First-principles data

Within PBE+D3(BJ), InGaSe<sub>2</sub> [#187] is found to have a D<sub>calc</sub> of 5.279 g/cm3, an average nearest-neighbor distance ⟨d<sub>NN</sub>⟩ of 2.557 Å, a lattice parameter a of 3.896 Å, a unit cell dimension c of 16.39 Å and a ⟨d<sub>NN</sub>⟩ (Se site, 3-fold coordination) of 2.572 Å.
Within GGA-PBEsol, Co3NiSi8 [R-3m] is found to have a DOS within ~0.4 eV of E<sub>F</sub> of 0.278 states/eV per atom.
Mn2NiGaAl4 [Pmmm] was studied in GGA-PBE, where its enthalpy of formation equals -0.24 eV per atom.
Within r²SCAN, Ag<sub>12</sub>Sn<sub>3</sub>Sb [#25] is found to have an enthalpy of formation of 0.02 eV per atom.
SrZrO3 [Amm2] was studied in LDA, where its calculated band-gap energy equals 3.34 eV.
Zn<sub>2</sub>SnS<sub>2</sub>Se [#44] was studied in LDA, where its enthalpy of formation equals -0.48 eV per atom.
GeSi3O8 [Immm] (+3% biaxial strain in the (010) plane) was studied in optB88-vdW, where its calculated band-gap energy equals 2.95 eV.
Within GGA-PBE, Mo<sub>3</sub>C<sub>2</sub> [#194] (at 8 GPa) is found to have a DOS within ~0.2 eV of E<sub>F</sub> of 0.566 states/eV per atom.